Within HSE06, TlCuSbBr6 (C2, No. 5) is found to have a largest sphere-integrated Cu moment magnitude of 0.57 Bohr magnetons.